Simulation summary

When Li4Cu3Ni3Te2O16 in Cm is calculated with r2SCAN meta-GGA (remark: the magnetic order is undecided), the maximum local magnetic moment is 0.88 μ_B, the net magnetization is 0.13 T, the Fermi-level spin polarization magnitude is 96 % and the FM stabilisation energy against the most favourable competing order is -2 meV per magnetic atom.

We ran r²SCAN+rVV10 on the (10-10) surface of Lu2CTe in P6_3/mmc, no. 194 and found that its WF is 3.96 eV.

When CuPd5Se8 in C2/m, no. 12 is calculated with r2SCAN meta-GGA, the calculated band gap is 0.00 eV.

We ran r²SCAN+U on Ni2P2O7 in C2/m and found that its bulk modulus is 150 GPa.

We ran HSE06, of the electrons alone, at long wavelengths on Ag2Nb4O11 in Cc, no. 9 and found that its Δn is 0.096 and its n is 2.312.

When V5GeSi2 in Fmmm is calculated with r2SCAN meta-GGA (remark: the magnetic order is undecided), the maximum local magnetic moment is 0.36 μ_B, the net magnetization is 0.00 T, the Fermi-level spin polarization magnitude is 0.00 % and the FM stabilisation energy against the most favourable competing order is -1 meV per magnetic atom.

When the (001) surface of ThFeAl4 in Pmma is calculated with r2SCAN meta-GGA, the surface formation energy is 1.38 J m⁻².

When the (10-11) surface of W9C4 in R32, no. 155 is calculated with r2SCAN meta-GGA, the surface formation energy is 2.88 J m⁻².

When the (001) surface of PuNi2Ga in Pmma, no. 51 is calculated with r²SCAN+rVV10, the surface formation energy is 1.21 J m⁻².

We ran r2SCAN meta-GGA on Ta5GeSi2 in I4/mcm and found that its net magnetic moment μ is 0.00 μB/atom.

We ran r2SCAN meta-GGA on DyGaAl in P-6m2, no. 187 and found that its average volume per atom is 20.3 Å³/atom.

We ran r2SCAN meta-GGA on the (112) surface of AcAu3Si in I4mm, no. 107 (remark: on the Si side of (112), with the saddle 0.43 eV below the gas) and found that its energy barrier for dissociating gaseous H2O on the surface (r²SCAN) is 0.00 eV.

We ran an optimally tuned hybrid (PBE-based) on thortveitite-type cadmium pyrovanadate and found that its tuned fraction of short-range exact exchange is 20.3 % and its spread of the WF selected for tuning is 1.16 Å².

When the (105) surface of Lu2BiO2 in I4/mmm, no. 139 is calculated with r2SCAN meta-GGA, the surface formation energy is 1.07 J m⁻².

We ran r2SCAN meta-GGA on the (211) surface of NiIr8 in I4/mmm (no spin) and found that its WF is 5.03 eV.

We ran DD-r²SCANH with spin-orbit coupling on KTaWO6 in Ima2 and found that its DD-r2SCANH minimum direct gap minus fundamental gap is 0.20 eV.

We ran r2SCAN meta-GGA on TiRu3O8 in Immm, no. 71 and found that its average volume per atom is 10.6 Å³/atom.

We ran r²SCAN+U on Sr16Ni15RuO48 in P1, no. 1 and found that its average volume per atom is 12.2 Å³/atom.

When CuHg8Zn7O16 in P-1 is calculated with r²SCANh, the crystallographic density Dx is 9.46 g/cm^3 and the decomposition energy ΔEd (compound minus competing phases) is 74 meV/atom.

We ran r2SCAN meta-GGA on Zr2VAl3 in R-3m, no. 166 and found that its maximum local magnetic moment is 2.08 μ_B, its net magnetization is 0.00 T, its Fermi-level spin polarization magnitude is 0.00 % and its FM stabilisation energy against the most favourable competing order is -347 meV per magnetic atom.

We ran r²SCAN+rVV10 on the (112) surface of TiRhCu2 in I4/mmm and found that its WF is 4.85 eV.

When the (211) surface of Zr2WSi2 in P4/mbm is calculated with r2SCAN meta-GGA, the surface formation energy is 2.21 J m⁻².

When the (10-10) surface of Bi6SbO12 in R-3 is calculated with r2SCAN meta-GGA, the surface formation energy is 0.35 J m⁻².

We ran r2SCAN meta-GGA on Ag3VO4 in I-42m and found that its crystallographic density Dx is 6.00 g/cm^3, its decomposition energy ΔEd (compound minus competing phases) is 37 meV/atom and its cohesion energy is 4.29 eV atom⁻¹.

We ran r2SCAN meta-GGA on the (121) surface of Zr2Ti3Ge4 in Pnma, no. 62 and found that its surface formation energy is 1.91 J m⁻².

We ran r2SCAN meta-GGA on Hf15TaO32 in P1 and found that its crystallographic density Dx is 10.13 g/cm^3, its decomposition energy ΔEd (compound minus competing phases) is 15 meV/atom and its cohesion energy is 7.78 eV atom⁻¹.

When the (0001) surface of HfCl (hafnium monochloride) in R-3m, no. 166 is calculated with r2SCAN meta-GGA, the WF is 3.31 eV.

We ran r²SCAN+U on a neutral vanadium vacancy in scheelite-type gadolinium vanadate (V-rich chemical potentials) and found that its E_f is 12.49 eV.

We ran r²SCAN+rVV10 on La5Ge2Bi2 in Cmce, no. 64 and found that its bulk modulus is 49 GPa.

When ScZn8In7P8S8 in R3m, no. 160 is calculated with B3LYP, the net magnetic moment μ is 0.00 μB/atom.

We ran r²SCAN+rVV10 on Ba4InI3 in Pm-3m, no. 221 and found that its crystallographic density Dx is 5.04 g/cm^3, its decomposition energy ΔEd (compound minus competing phases) is 24 meV/atom, its cohesion energy is 3.34 eV atom⁻¹ and its density of states at the Fermi level is 0.61 per eV per atom.

When Sc4C2Cl5 in C2/m, no. 12 is calculated with r²SCAN+rVV10, the ΔEf is -1.84 eV atom⁻¹.